According to PBEsol+DMFT, Nb2Co in P-3m1 (on the lattice of Nb2Ru) has a long-time d-shell moment in the paramagnet (maximum over sites) of 0.880 Bohr magnetons, a max. instantaneous d moment of 1.765 Bohr magnetons and an effective mass enhancement of 2.254.

According to PBEsol+DMFT, MnNi5Fe2 in I4/mmm, No. 139 (biaxially strained by -1% in the (001) plane) has a long-time d-shell moment in the paramagnet (maximum over sites) of 3.336 Bohr magnetons and a max. instantaneous d moment of 3.536 Bohr magnetons.

At the PBEsol+DMFT level, Cu2VTe3 in P2_1/m, No. 11 shows a long-time d-shell moment in the paramagnet (maximum over sites) of 1.639 Bohr magnetons, a max. instantaneous d moment of 2.374 Bohr magnetons and an effective mass enhancement of 2.983.

At the PBEsol+DMFT level, Co6PtGe4 in P3m1, No. 156 shows a long-time d-shell moment in the paramagnet (maximum over sites) of 0.924 Bohr magnetons, a max. instantaneous d moment of 1.629 Bohr magnetons and an effective mass enhancement of 1.824.

At the PBEsol+DMFT level, FeSn5 in I4/mcm, No. 140 shows a long-time d-shell moment in the paramagnet (maximum over sites) of 1.541 Bohr magnetons, a max. instantaneous d moment of 2.219 Bohr magnetons and an effective mass enhancement of 2.451.

According to PBEsol+DMFT, RuCo2NiAl2 in P3m1, No. 156 has a long-time d-shell moment in the paramagnet (maximum over sites) of 0.372 Bohr magnetons, a max. instantaneous d moment of 1.444 Bohr magnetons and an effective mass enhancement of 1.638.

According to PBEsol+DMFT, Ca2CrN3 in P-1, No. 2 has a long-time d-shell moment in the paramagnet (maximum over sites) of 0.000 Bohr magnetons and a max. instantaneous d moment of 1.726 Bohr magnetons.

At the PBEsol+DMFT level, Cu7Fe in I4/mmm, No. 139 shows a long-time d-shell moment in the paramagnet (maximum over sites) of 2.381 Bohr magnetons and a max. instantaneous d moment of 2.580 Bohr magnetons.

At the PBEsol+DMFT level, CoCuIn in I4mm, No. 107 (at a pressure of 8 GPa) shows a long-time d-shell moment in the paramagnet (maximum over sites) of 0.391 Bohr magnetons, a max. instantaneous d moment of 1.436 Bohr magnetons and an effective mass enhancement of 1.628.

At the PBEsol+DMFT level, TiMo5 in Cmmm shows a long-time d-shell moment in the paramagnet (maximum over sites) of 0.037 Bohr magnetons, a max. instantaneous d moment of 1.752 Bohr magnetons and an effective mass enhancement of 1.100.

According to PBEsol+DMFT, CaRhCl6 in R-3, No. 148 (+3.38% shear deformation between [0001] and [11-20]) has a long-time d-shell moment in the paramagnet (maximum over sites) of 0.518 Bohr magnetons, a max. instantaneous d moment of 1.367 Bohr magnetons and an effective mass enhancement of 1.522.

According to PBEsol+DMFT, HfTaNbWSi2 in Cm has a long-time d-shell moment in the paramagnet (maximum over sites) of 0.036 Bohr magnetons, a max. instantaneous d moment of 1.724 Bohr magnetons and an effective mass enhancement of 1.027.

According to PBEsol+DMFT, La2FeRhO6 in R-3, No. 148 has a long-time d-shell moment in the paramagnet (maximum over sites) of 4.621 Bohr magnetons and a max. instantaneous d moment of 4.661 Bohr magnetons.

According to PBEsol+DMFT, Ba2PtPdPb4 in Amm2 has a long-time d-shell moment in the paramagnet (maximum over sites) of 0.010 Bohr magnetons, a max. instantaneous d moment of 0.634 Bohr magnetons and an effective mass enhancement of 1.002.

According to PBEsol+DMFT, LaNi3PtGa6 in Amm2, No. 38 has a long-time d-shell moment in the paramagnet (maximum over sites) of 0.063 Bohr magnetons, a max. instantaneous d moment of 0.990 Bohr magnetons and an effective mass enhancement of 1.139.

According to PBEsol+DMFT, VSn3Se8 in P-3m1, No. 164 has a long-time d-shell moment in the paramagnet (maximum over sites) of 1.460 Bohr magnetons, a max. instantaneous d moment of 2.161 Bohr magnetons and an effective mass enhancement of 2.439.